Crystal & Symmetry & System & Functional & Remark & Result \\
\hline
a free-standing (100) film of 6 cation layers cut from cubic (fluorite, Fm-3m) CeO2 & - & with 4 H2O taken up on each face per 29 Å² cell & one-shot HSE06 on r2SCAN+rVV10 orbitals and geometries & not checked against measurements & energy relative to the bulk cubic (fluorite, Fm-3m) phase and free H2O at 0 K -161.7 meV per cation \\
BuOH adsorbed on amorphous SiO2 with 4.1 F per nm² & - & coverage 0.69 per nm², intact & ωB97M-V//r2SCAN+rVV10 & not checked against measurements; one small patch, and a learned potential made the glass; the surface is metastable, as it has a lower form & adsorption energy (negative if bound) -0.72 eV \\
isolated system of one neutral krypton atom and one neutral rhenium atom & - & lowest-energy electronic solution found, vs. two non-interacting atoms & scalar-relativistic r2SCAN & not checked against measurements; lacks spin-orbit coupling, which matters here & E$_{int}$ at R = 3 Å 0.235 eV; E$_{int}$ at R = 3.25 Å 0.119 eV; E$_{int}$ at R = 3.5 Å 0.057 eV; E$_{int}$ at R = 3.75 Å 0.023 eV \\
amorphous TiO2 with 4.1 OH per nm² & - & reaction [C6H6N]* + Ti(NMe2)4 → NMe2* + [C6H6N]Ti(NMe2)3 (Ti(NMe2)4 = tetrakis(dimethylamido)titanium) at a full inhibitor layer of aniline (bound by aniline + OH* → C6H6N* + H2O; 2.7 per nm²), less one molecule per cell,, 1.46 nm² cell, gas at 10 Pa & transition-state theory on HSE06-D3(BJ)//r2SCAN+rVV10 & not checked against measurements; no saddle was found; one patch of a glass that a learned potential made; the products lie above the transition state; with estimated vibrations & log10 of the net rate per site in s⁻¹ at 150 °C, for this reaction in the absence of competing ones 0.8; log10 of the net rate per site in s⁻¹ at 250 °C, for this reaction in the absence of competing ones 2.1; log10 of the net rate per site in s⁻¹ at 350 °C, for this reaction in the absence of competing ones 2.2 \\
Si0.5Ge0.5(100), with OH on each dimer's Si and H on its Ge, on alternate sides of the row & - & etch step (*Ge)(*GeH)(*Si)Si(OH) + HCl(g) → (*Ge)(*GeH)(*Si)SiCl + H2O(g) (HCl replacing OH), at the Si that starts bonded to O at 1.66, Si at 2.36, Ge at 2.40 and Ge at 2.47 Å, whose 1.66 Å bond breaks, 1.22 nm² cell & r2SCAN+rVV10 & its k-points omit Γ, so the gap may be too wide; one random arrangement of the alloy & lowest unoccupied orbital energy ε$_{LUMO}$ of the slab relative to E$_{vac}$ (post-step, any volatile product removed) -3.42 eV \\
gas-phase dipolar dissociation e⁻ + Ni(CO)$_{2}$(OH$_{2}$) → Ni(CO)$_{2}$⁻ + H$_{2}$O⁺ + e⁻ & - & - & r2SCAN-D4//ωB97X-D3(BJ) & not checked against measurements; the double hybrid and the other functionals disagree & 0 K thermochemical threshold energy 12.28 eV \\
clean (110) facet of Mo & - & imidazole adsorbed, cell footprint 1.12 nm² & transition-state theory on r2SCAN+rVV10 & - & E$_{a}$(molecular desorption, 250 °C) in the Arrhenius rate law 2.55 eV; log10 of the desorption prefactor of the molecularly adsorbed species in s⁻¹ at 250 °C 18.6; lg(k$_{des}$/s⁻¹), molecular desorption, T = 150 °C -11.8; lg(k$_{des}$/s⁻¹), molecular desorption, T = 250 °C -6.0; lg(k$_{des}$/s⁻¹), molecular desorption, T = 350 °C -2.1; lg(k$_{des}$/s⁻¹), molecular desorption, T = 450 °C 0.7 \\
entrance-channel complex of the gas-phase RhH(CO)$_{4}$ + OH → Rh(CO)$_{4}$ + H$_{2}$O abstraction & - & S = 1/2 & PW6B95-D3(BJ)//ωB97X-D3(BJ) & not checked against measurements & H − H(separated reactants) at 298 K -49.2 kJ/mol \\
amorphous InGaZnO4 (cooled at 3 K/ps) & - & Ga atom (bonded to 4 O; to 5 O without the defect; 3.88 Å from the defect) at an O vacancy holding two H (charge +2; as one H on metal and a hydroxyl; the missing O was bonded to 2 In and 1 Ga; nearest metals Ga at 1.9 Å, In at 2.0 Å, In at 2.3 Å, Ga at 3.3 Å and Zn at 3.6 Å) & HSE06 on r2SCAN geometries & such values missed their lab check; a learned potential made the glass & ⁷¹Ga quadrupolar coupling constant C_Q 18.1 MHz \\
wurtzite AlN & P63mc & Au on Al's site, charge +1, 3 unpaired electrons & DFT-PBEsol & from a small supercell, whose images affect the defect strongly & separation between the gold atom and each of its 3 nearest nitrogen atoms 2.10 Å; Au–N bond-stretching stiffness for each of the 3 N atoms closest to Au 6.2 eV/Å²; d(Au–N) for the 4th nearest N atom 2.12 Å; k$_{stretch}$(Au–N) for the 4th nearest N 5.4 eV/Å² \\
D022 TaNi$_{3}$ & I4/mmm & at the r2SCAN equilibrium geometry & r2SCAN + SOC + Boltzmann transport with a constant mean free path & not checked against measurements & transverse orbital magnetoresistance Δρ/ρ at Bλ = 100 T nm (averaged over three axes) 0.17 %; transverse orbital magnetoresistance Δρ/ρ at Bλ = 1000 T nm (averaged over three axes) 12 %; longitudinal orbital MR (three-axis average, field × mean free path = 100 T nm) 0.16 %; longitudinal orbital MR (three-axis average, field × mean free path = 1000 T nm) 11 % \\
Pca2_1 ZrO$_{2}$ (110) slab in vacuum (8 cation layers) & - & top and bottom surfaces each with 4 adsorbed H$_{2}$O per 37 Å² cell, polar direction c & r2SCAN+rVV10 & not checked against measurements & (d_1,2 − d$_{bulk}$)/d$_{bulk}$ for cation planes numbered from the surface (mean over both sides of the slab) 1.3 %; (d_2,3 − d$_{bulk}$)/d$_{bulk}$ for cation planes numbered from the surface (mean over both sides of the slab) -1.0 %; (d_3,4 − d$_{bulk}$)/d$_{bulk}$ for cation planes numbered from the surface (mean over both sides of the slab) 1.5 %; (d_4,5 − d$_{bulk}$)/d$_{bulk}$ for cation planes numbered from the surface (mean over both sides of the slab) -0.6 % \\
Sc-site S at the [001] symmetric tilt Σ5 (210) boundary in the L1₂ intermetallic Al$_{3}$Sc & - & solute coverage of one atom per 1.12 nm² & RPBE & not checked against measurements; a lower, rearranged form isn't counted & ΔW$_{sep}$ per solute atom (Rice-Wang), solute at the most stable site of either fracture surface, negative for embrittlement -1.27 eV \\
Mo(NH$_{2}$)(HF) on Mo/N-terminated β-Mo$_{2}$N(001) & - & - & rev-vdW-DF2 & some starts fell apart, so it may be short-lived & minimum Mo-Mo bond length between adsorbate and surface 2.27 Å; smallest bond length between N of the adsorbate and Mo of the surface 2.17 Å; d_Mo–F of the adsorbed species 2.36 Å; d_F–H of the adsorbed species 0.99 Å; d_Mo–N of the adsorbed species 2.10 Å; d_N–H of the adsorbed species 1.03 Å \\
CH$_{2}$CHCHCH(ads) → CH$_{2}$CHCCH(ads) + H(ads) on the Ru(10$\bar{1}$5) surface & - & - & harmonic transition-state theory on r2SCAN+rVV10//rev-vdW-DF2 & the same calculation in rev-vdW-DF2 missed its lab check on barriers & log10 k$_{f}$(200 °C) in s⁻¹ 9.5; log10 k$_{f}$(300 °C) in s⁻¹ 10.1; log10 k$_{f}$(400 °C) in s⁻¹ 10.6; log10 of the site-normalized backward rate constant in s⁻¹ at unit coverages, 300 °C 5.3 \\
W native oxide, modeled as a-WO$_{3}$ with 4.1 OH/nm² & - & reaction C4H9S* + H2 → BuSH + H* at a full inhibitor layer of butanethiol (bound by BuSH + OH* → C4H9S* + H2O; 4.1 per nm²), 1.46 nm² supercell, gas pressure 10 Pa & transition-state theory on HSE06-D3(BJ)//r2SCAN+rVV10 & r2SCAN+rVV10 missed its lab check on layers' densities and losses; one patch of a glass that a learned potential made; the loss may only thin the layer & log10 of the net rate per site in s⁻¹ at 150 °C, for this reaction in the absence of competing ones -13.4; log10 of the net rate per site in s⁻¹ at 250 °C, for this reaction in the absence of competing ones -10.4; log10 of the net rate per site in s⁻¹ at 350 °C, for this reaction in the absence of competing ones -8.4; log10 of the net rate per site in s⁻¹ at 450 °C, for this reaction in the absence of competing ones -6.9 \\